* F2(ads) on clean Ru(0001), coverage 0.99 per nm², reacted: split into 2 × F (on Ru), 1 F-F bond opened: rev-vdW-DF2 minimum F-Ru distance between adsorbate F and surface Ru 2.21 angstrom